Computed values

Crystal; System; Method; Remark; ¹⁷O C_Q [MHz]; Quadrupolar asymmetry
amorphous InGaZnO4 generated with a cooling rate of 3 K/ps; "O atom (neighbours Ga at 1.86 Å (which has 4 O), Zn at 2.02 Å (4 O), Zn at 2.08 Å (4 O), Zn at 2.17 Å (4 O); 2.56 Å from the defect) at an O vacancy (charge +2; the missing O was bonded to 1 In and 2 Ga; nearest metals Ga at 2.4 Å, Zn at 2.7 Å, Ga at 2.7 Å, In at 2.8 Å and Zn at 2.8 Å)"; HSE06 on r²SCAN geometries; "such values missed their lab check; a learned potential made the glass"; 3.20; 0.70